First-principles data

With HSE (33% exact exchange) defect energies in mass action, we obtain for 5% CdTe-alloyed ZnTe:P (N_P = 10^19.75 cm⁻³, T_growth = 1000 °C, anion share = 0.2) (remark: in holes, at the solubility limit) a log10 doping limit (cm⁻³) of 19.62.

Calculations on synthetic diamond (C) grown at 1500 °C and containing boron impurities at 10^20.4 per cm³ with VASP (PBEsol) (remark: in holes, at the solubility limit) yield a log10 doping limit (cm⁻³) of 19.70.

Calculations on a solid solution of 20 mol% MoSe2 in WSe2, Nb-doped at a level of 10^19.5 cm⁻³, grown under hydrogen (10^−4 bar, 1100 °C, anion share 0.75) and thermally annealed at 550 °C with VASP (PBEsol with hybrid band edges) (remark: in holes, at the solubility limit) yield a log10 doping limit (cm⁻³) of 20.83.

Calculations on CdTe, doped with 10^20.2 cm⁻³ Na and 10^17 cm⁻³ Cl, grown at 400 °C with anion share 0.3 with VASP (PBEsol) (remark: in holes, at the solubility limit) yield a log10 doping limit (cm⁻³) of 14.61.

Calculations on niobium-doped WSe2 with a dopant concentration of 10^18.5 cm⁻³, annealed at 675 °C after growth at 800 °C, an anion share of 0.6 and a hydrogen partial pressure of 10^−4 bar with VASP (PBEsol with hybrid band edges) (remark: in holes, at the solubility limit) yield a log10 doping limit (cm⁻³) of 20.59.

With VASP (PBEsol with hybrid band edges), we obtain for germanium with gallium and phosphorus concentrations of 10^19.9 and 10^16 cm⁻³ respectively, grown at 900 °C under a hydrogen partial pressure of 10^−4 bar and post-annealed at 600 °C (remark: in holes, at the solubility limit) a log10 doping limit (cm⁻³) of 20.67.

Calculations on SiC (polytype 4H, dopant Al, dopant concentration 10^20.2/cm³, growth temp. 2100 °C, anion share 1) with HSE06 defect energies in mass action (remark: in holes, at the solubility limit) yield a log10 doping limit (cm⁻³) of 19.20.

Calculations on SnSe, doped with 10^18.56 cm⁻³ Na, grown at 300 °C with anion share 1 with VASP (PBEsol with hybrid band edges) (remark: in holes, at the solubility limit) yield a log10 doping limit (cm⁻³) of 19.42.